clean Cu(110) surface after addition of 8.4 N/nm², recoil ejection of N from the surface, outermost surface N, 4-fold coordinated to Cu, one run after a 6.308 eV kick straight out along the normal, lateral cell area 0.72 nm², 0 K | r²SCAN molecular dynamics | E_kin,⊥ of the N atom at 81.39 fs 0.57 eV